First-principles data

## M'-YTaO4 [P2/c], Na substitutional on Y, substituted fraction x = 1/4
DFT-r2SCAN results
net spin moment of the cell: 2 μB
largest spin moment on one atom: 0.472 μB

## layered LiNbO2, Mn substitutional on Li, substituted fraction x = 1/8
PBEsol+SOC results
net spin moment of the cell: 4.005 μB
largest spin moment on one atom: 4.102 μB
largest orbital moment on one atom, in size: 0.046 μB